Computed values

[r2SCAN meta-GGA] aluminium antimonide (#216), tensile axis ∥ [110], all other σ_ij = 0: relative change in volume ΔV/V_0 under 1% tensile strain = 0.5 %, relative change in volume ΔV/V_0 under 2.5% tensile strain = 1.2 %, relative change in volume ΔV/V_0 under 5% tensile strain = 2.4 %, relative change in volume ΔV/V_0 under 7.5% tensile strain = 3.5 %, relative change in volume ΔV/V_0 under 10% tensile strain = 4.4 %, relative change in volume ΔV/V_0 under 12.5% tensile strain = 5.3 %
[r2SCAN meta-GGA] cobalt disilicide (#225), C1 (fluorite) structure, fully relaxed tensile deformation in the [211] direction: relative change in volume ΔV/V_0 under 1% tensile strain = 0.4 %, relative change in volume ΔV/V_0 under 2.5% tensile strain = 0.9 %, relative change in volume ΔV/V_0 under 5% tensile strain = 1.9 %, relative change in volume ΔV/V_0 under 7.5% tensile strain = 2.8 %
[DFT (PBEsol)] cobalt metal (#194), sheared along [-12-10] on (10-10), cell otherwise free to relax: ΔV/V_0 at shear strain γ = 17.5% = 1.4 %
[r2SCAN meta-GGA] gallium(III) antimonide (#216), uniaxial tension along [111] superimposed on a constant hydrostatic pressure of 8 GPa, other stress components relaxed, stress and strain relative to the hydrostatic state: relative change in volume ΔV/V_0 under 1% tensile strain = 0.5 %, relative change in volume ΔV/V_0 under 2.5% tensile strain = 1.2 %, relative change in volume ΔV/V_0 under 5% tensile strain = 2.5 %, relative change in volume ΔV/V_0 under 7.5% tensile strain = 3.8 %, relative change in volume ΔV/V_0 under 10% tensile strain = 5.3 %, relative change in volume ΔV/V_0 under 12.5% tensile strain = 6.7 %
[r2SCAN meta-GGA] scandium trialuminide (#221), L12 phase, triaxial (hydrostatic) tensile loading: ΔV/V_0 at an average linear strain of 0.8% = 2.4 %, ΔV/V_0 at an average linear strain of 2% = 6.1 %, ΔV/V_0 at an average linear strain of 4% = 12.5 %, ΔV/V_0 at an average linear strain of 6% = 19.1 %, ΔV/V_0 at an average linear strain of 8% = 26.0 %, ΔV/V_0 at an average linear strain of 10% = 33.1 %
[r2SCAN meta-GGA] RuSi (Pm-3m), in tension along [221], other stresses relaxed (remark: past the first instability in r2SCAN): relative change in volume ΔV/V_0 under 7.5% tensile strain = 3.0 %, relative change in volume ΔV/V_0 under 10% tensile strain = 4.1 %, relative change in volume ΔV/V_0 under 12.5% tensile strain = 5.3 %, relative change in volume ΔV/V_0 under 15% tensile strain = 6.4 %, relative change in volume ΔV/V_0 under 17.5% tensile strain = 7.5 %, relative change in volume ΔV/V_0 under 20% tensile strain = 8.6 %
[r2SCAN meta-GGA] germanium(II) telluride (#160), polar rhombohedral structure, in uniaxial strain normal to (11-20), lateral lattice held (remark: past the first instability in r2SCAN): relative change in volume ΔV/V_0 under 6% tensile strain = 6.0 %, relative change in volume ΔV/V_0 under 9% tensile strain = 9.0 %, relative change in volume ΔV/V_0 under 12% tensile strain = 12.0 %, relative change in volume ΔV/V_0 under 15% tensile strain = 15.0 %, relative change in volume ΔV/V_0 under 18% tensile strain = 18.0 %, relative change in volume ΔV/V_0 under 21% tensile strain = 21.0 %
[r2SCAN meta-GGA] titanium(IV) oxide (#141), anatase-type lattice, tensile strain along [110] under uniaxial stress, other stresses relaxed: relative change in volume ΔV/V_0 under 1% tensile strain = 0.2 %, relative change in volume ΔV/V_0 under 2.5% tensile strain = 0.4 %, relative change in volume ΔV/V_0 under 5% tensile strain = 0.9 %